First-principles data

At the LAK level, orthorhombic Al2GeO5 (Cmcm) (remark: doubtful: it includes the strain energy of another functional's geometry) shows an enthalpy of formation of -2.74 eV per atom. At the DFT-r2SCAN level, tetragonal CuAu2Fe (P4/mmm) shows a net spin moment of 0.80 Bohr magnetons per atom. According to DFT-HSE06, trigonal GaInSc2O6 (P-3m1) (-2% uniaxial strain parallel to [0001]) has a minimum optical phonon frequency ω_min at the Γ point (imaginary modes negative) of 67.89 cm⁻¹. According to DFT-HSE06, orthorhombic HfSeH2 (Pmn2_1) (-1% uniaxial strain parallel to [100]) has a theoretical direct band gap of 0.859 eV, an E(ε) − E(0) of 0.911 meV atom⁻¹ and a uniaxial normal stress (compression negative) of -2.356 GPa. According to DFT-HSE06, orthorhombic CuIrLaCa (Amm2) has a minimum optical phonon frequency ω_min at the Γ point (imaginary modes negative) of 77.73 cm⁻¹. According to r²SCAN+D3(BJ)+SOC, wurtz-stannite CdAg2SiS4 (biaxially strained by +2.4% in the (010) plane) has a cell volume per atom of 22.2 Å³ per atom. According to OFR2, SrHg2Ge2 (I4/mmm) (on the lattice of SrHg2In2) has a DOS within ~0.2 eV of EF of 0.319 states/eV per atom. According to rVV10, orthorhombic ZnGe3O4 (Pmm2) has a conduction-band effective mass of 0.80 m0. At the DFT-HSE06 level, ZnS (R3m) (+1.5% biaxial strain in the (0001) plane) shows a lattice parameter along the a axis of 3.893 Å, a unit cell dimension c of 37.29 Å, a calculated density of 3.968 g/cc, an average nearest-neighbour interatomic distance of 2.356 Å, a min. S–1NN distance of 2.354 Å and a first-shell S bond distance (max.) of 2.371 Å. Experimentally, unstrained ZnS (12R, R3m) has a = 3.82, c = 37.44 Å. Experimentally, unstrained ZnS (phase not stated) has a density of 4.1 g/cm³. According to DFT-HSE06, cubic PbSc3 (Pm-3m) (remark: without LO-TO splitting) has a highest optical phonon frequency at Γ of 168 cm⁻¹. At the DFT-r2SCAN level, triclinic GePb2Si2C4Sn (P1) (+0.5% uniaxial strain parallel to [001]) (remark: without LO-TO splitting) shows a highest optical phonon frequency at Γ of 729 cm⁻¹. According to DFT-r2SCAN, monoclinic ordered Zr0.75Ti0.25Se2 (Cm) has a hole conductivity effective mass (directional harmonic mean) of 0.322 m0, a shear modulus (VRH average) of 27.98 GPa, an E_Hill of 72.42 GPa, a highest Γ-point phonon frequency of the simulation cell of 260.5 cm⁻¹, a Poisson's ratio (Voigt–Reuss–Hill average) of 0.294 and a polycrystalline longitudinal sound velocity of 4.097 km/s. According to DFT-PBEsol, rhombohedral ordered Cd0.25Zn0.75S (R3m) (under 3 GPa) has a minimum optical phonon frequency ω_min at the Γ point (imaginary modes negative) of 37.33 cm⁻¹, a mean high-frequency relative permittivity of 6.162, a directionally averaged long-wavelength refractive index of 2.482 and an optical birefringence (extraordinary minus ordinary) of 0.049. According to r²SCAN+rVV10, rhombohedral V2Ta2C3 (R3m) (fixed Ta2Nb2C3 cell) has a theoretical band gap Eg of 0.00 eV. At the DFT-r2SCAN level, cubic MnMo2V (F-43m) shows a calculated density of 9.008 g/cc, an average nearest-neighbour interatomic distance of 2.612 Å, a lattice parameter along the a axis of 6.033 Å and an average distance from the V site to its 8 nearest neighbors of 2.612 Å. At the HSE06+D3(BJ) level, TiMoSSe3 (P3m1) shows a cell volume per atom of 19.1 Å³ per atom. At the BLYP level, orthorhombic AgPdY2 (Amm2) shows a DOS within ~0.2 eV of EF of 0.681 states/eV per atom and a ⟨vF⟩ of 4.117 10⁵ m/s. According to rVV10, W4Se5Te3 (P3m1) (+3% uniaxial strain along [1-100], other dimensions held) (remark: without LO-TO splitting) has a highest optical phonon frequency at Γ of 274 cm⁻¹. According to DFT-PBEsol, tetragonal CdNaPS4 (I-4) has a cell volume per atom of 26.1 Å³ per atom. At the DFT-r2SCAN level, monoclinic SnGeSi2O8 (P2/m) shows a lattice parameter along the a axis of 4.378 Å, a cell length b of 2.862 Å, a unit cell dimension c of 8.814 Å, a calculated density of 5.647 g/cc, an average nearest-neighbour interatomic distance of 1.819 Å and a lattice angle β of the conventional cell of 90.89 degrees. According to MACE-MPA-0 (machine-learned potential), chalcopyrite GaAgS2 (+2.4% uniaxial strain parallel to [110]) has a minimum optical phonon frequency ω_min at the Γ point (imaginary modes negative) of 41.22 cm⁻¹. According to DFT-PBEsol, MgTiRhTl (F-43m) has a theoretical direct band gap of 1.057 eV. At the DFT-r2SCAN level, Na2CaGeCl6 (R3) (-0.75% biaxial strain in the (0001) plane) shows an E(ε) − E(0) of 0.340 meV atom⁻¹ and an average in-plane stress (tensile positive) of -0.284 GPa. At the r²SCAN+D3(BJ)-ATM level, monoclinic Mg3Te2S (Cc) (under 1.5 GPa) shows a mean high-frequency relative permittivity of 4.722 and a directionally averaged long-wavelength refractive index of 2.173.